## Cs3ZnF6 (No. 2)
DFT (PBEsol) results
density of states within about 0.2 eV of the Fermi level: 0.704 states/eV per atom

## NbW (No. 25)
DFT (r2SCAN) results
density of states within about 0.2 eV of the Fermi level: 0.866 states/eV per atom

## ZnLaPt2Al2 (No. 164), fixed MgLaPt2Al2 cell
r2SCAN+SOC results
density of states within about 0.2 eV of the Fermi level: 0.437 states/eV per atom

## SrAuCuSi2 (No. 119), +1.6% uniaxial strain parallel to [001]
optB88-vdW results
density of states within about 0.2 eV of the Fermi level: 0.314 states/eV per atom
energy relative to the unstrained cell: 1.555 meV/atom
uniaxial stress, positive in tension: 1.736 GPa

## CaAu2P4 (No. 139), fixed CaNi2P4 cell
DFT (PBEsol) results
density of states within about 0.2 eV of the Fermi level: 0.543 states/eV per atom

## SmBi2O4Br (P4/mmm)
DFT (r2SCAN) results
density of states within about 0.2 eV of the Fermi level: 0.584 states/eV per atom
spin polarisation near the Fermi level: 100 %
largest spin moment on one atom: 4.987 μB

## Sc2Cu3Ga (No. 166)
r2SCAN+D3(BJ)-ATM results
density of states within about 0.2 eV of the Fermi level: 0.565 states/eV per atom

## Pb2FeNbO6 (P4/mmm)
DFT (PBEsol) results
density of states within about 0.2 eV of the Fermi level: 0.326 states/eV per atom
spin polarisation near the Fermi level: -47.06 %
largest spin moment on one atom: 2.889 μB
expt.: PbFe0.5Nb0.5O3 (alloy, rhombohedral perovskite, R3): ordered moment 2.55 μB (polycrystal, for Fe, 4.2 K, neutron diffraction)

## CoSn2 (Fm-3m), +1% biaxial strain in the (001) plane, other dimensions held
SCAN+rVV10 results
density of states within about 0.2 eV of the Fermi level: 0.562 states/eV per atom
mean Fermi velocity: 5.832 10⁵ m/s
energy relative to the unstrained cell: 4.321 meV/atom
mean in-plane stress, positive in tension: 2.407 GPa

## TiHf2CN2 (I4mm)
HSE03 results
density of states within about 0.2 eV of the Fermi level: 0.268 states/eV per atom

## Ag2PdSn (Amm2), on the lattice of Ag2InSn
HISS results
density of states within about 0.2 eV of the Fermi level: 0.243 states/eV per atom
mean Fermi velocity: 7.942 10⁵ m/s

## Ti2GaN (No. 166), +0.75% [1-100]/[0001] shear strain
DFT (PBEsol) results
density of states within about 0.2 eV of the Fermi level: 0.420 states/eV per atom
mean Fermi velocity: 3.347 10⁵ m/s
energy relative to the unstrained cell: 0.227 meV/atom
shear stress: 0.769 GPa

## MoAl2Cu (No. 47), fixed MoPt2Cu cell
DFT (LDA) results
density of states within about 0.2 eV of the Fermi level: 0.642 states/eV per atom
mean Fermi velocity: 4.368 10⁵ m/s

## Ag2Au (No. 139), fixed Pd2Au cell
rSCAN results
density of states within about 0.2 eV of the Fermi level: 0.257 states/eV per atom
mean Fermi velocity: 12.55 10⁵ m/s

## Pd4AuSn (No. 12), +1.5% uniaxial strain parallel to [001]
HSEsol results
density of states within about 0.2 eV of the Fermi level: 0.290 states/eV per atom
energy relative to the unstrained cell: 0.929 meV/atom
uniaxial stress, positive in tension: 1.244 GPa

## Zr2SSeTe2 (P3m1)
r2SCAN+D3(BJ)-ATM results
density of states within about 0.2 eV of the Fermi level: 0.121 states/eV per atom

## AlNi (No. 166)
HISS results
density of states within about 0.2 eV of the Fermi level: 0.233 states/eV per atom
mean Fermi velocity: 10.57 10⁵ m/s

## Zn4NiAu (No. 123), fixed Pt4NiAu cell
DFT (LDA) results
density of states within about 0.2 eV of the Fermi level: 0.372 states/eV per atom

## BePb4S5 (R-3m)
DFT (PBEsol) results
density of states within about 0.2 eV of the Fermi level: 0.045 states/eV per atom

## Zr2Zn2GaAl (No. 187)
DFT (PBEsol) results
density of states within about 0.2 eV of the Fermi level: 0.367 states/eV per atom
shear modulus (Hill average): 85.72 GPa
Young's modulus (Hill average): 207.8 GPa
elastic constant C11: 236.9 GPa
elastic constant C12: 60.14 GPa
elastic constant C13: 79.04 GPa

## Nb4B2SnTe (No. 187), -1.2% uniaxial strain parallel to [11-20]
DFT (r2SCAN) results
density of states within about 0.2 eV of the Fermi level: 0.389 states/eV per atom
energy relative to the unstrained cell: 1.385 meV/atom
uniaxial stress, positive in tension: -2.346 GPa

## Mo6GeSi2 (No. 189)
DFT (PBEsol) results
density of states within about 0.2 eV of the Fermi level: 0.586 states/eV per atom

## Y3Co2Ga (P4/mmm)
LDA (VWN) results
density of states within about 0.2 eV of the Fermi level: 0.678 states/eV per atom
spin polarisation near the Fermi level: 2.37 %
largest spin moment on one atom: 0.578 μB

## NbNi3 (No. 223)
DFT (r2SCAN) results
density of states within about 0.2 eV of the Fermi level: 0.905 states/eV per atom